Within HSE06 on r2SCAN geometries, an In atom (neighbours O at 2.08, 2.12, 2.12 and 2.18 Å; nearest metal Zn at 2.81 Å; 1.96 Å from the defect) with the most spin in its sphere at an O vacancy (charge +1; the missing O was bonded to 3 In and 1 Zn; nearest metals In at 2.0 Å, Zn at 2.0 Å, In at 2.4 Å, In at 2.8 Å and Zn at 3.7 Å) in amorphous mixed oxide of indium, gallium and zinc in the atomic proportions 1:1:2 (remark: not checked against measurements; a learned potential made the glass; this method's Ga and In couplings were 30 to 70% too small in two measured radicals; the isotropic part lacks core polarization; this form is never the stable one in HSE06) is found to have a ¹¹⁵In isotropic hyperfine coupling constant of 2507 MHz, a ¹¹⁵In A-tensor principal value (smallest by absolute value) of 2439 MHz, an A_mid(¹¹⁵In) (hyperfine principal value of intermediate magnitude) of 2445 MHz and a largest-magnitude principal value of the ¹¹⁵In hyperfine tensor of 2636 MHz.